Computed values

formula & space group & system & functional & remark & result \\
\hline
vacant Os site on the Os/Si-terminated (110) facet of OsSi (structure type CsCl) & - & ideal bulk-truncated surface & r²SCAN & not checked against measurements; uses lower magnetic states in which it wasn't relaxed; this ideal face wouldn't be stable in equilibrium & Vineyard prefactor for hopping across [001] 19 THz; magnitude of the imaginary mode frequency at the saddle point for the hop across [001] 2.2 THz \\
IrSi & Pnma & Si vacancy & r²SCAN & not checked against measurements; the perfect crystal would probably distort at 0 K; a lower path may exist; the crystal distorts easily, so it may depend on the cell; an unusually small prefactor, for which the harmonic approximation is untested & harmonic TST attempt frequency (Vineyard) for hops along c 0.087 THz \\